Computed values

crystal & space group & theory & RPA energy gain of ferromagnetic over antiparallel alignment [meV per magnetic atom] \\
\hline
SrMnO3 & P63/mmc & the RPA on the spins' coupling (on r2SCAN+U's orbitals) & -121 \\